We ran r2SCAN on SmRuAsO [P4/nmm, No. 129] and found that its volume-specific absorption cross-section σ_abs/V of a small sphere in H₂O (400–700 nm) is 13 μm²/μm³ and its volume-specific absorption cross-section σ_abs/V of a small sphere in H₂O (700–1350 nm) is 3.4 μm²/μm³.
We ran r2SCAN on La2Cu2Ga [Cmmm, No. 65] and found that its volume-specific absorption cross-section σ_abs/V of a small sphere in H₂O (400–700 nm) is 20 μm²/μm³ and its volume-specific absorption cross-section σ_abs/V of a small sphere in H₂O (700–1350 nm) is 5.7 μm²/μm³.